DFT results

| Crystal | Case | Method | Remark | Core-level Ir 4f7/2 binding energy (from the Fermi level, calibrated to one measured line) [eV] | Core-level Ir 4f7/2 binding-energy shift (relative to the substrate's own line) [eV] |
|---|---|---|---|---|---|
| Ir(111) slab with a p(2×2) array of O adatoms in threefold fcc positions (¼ monolayer) | surface Ir atom (bonded to O and 9 Ir, and to Sn of the adsorbate; 1.2 Å below the adsorbate-free surface's top heavy atom; one of 3 alike) beside reacted SnCl4 (split into ClSn (on Ir) and 3 × Cl (on Ir)), at a coverage of 0.98/nm² | RPBE ΔSCF on r²SCAN+rVV10 geometries | its lab check passed, but had no case like this; other products may be lower | 60.62 | -0.19 |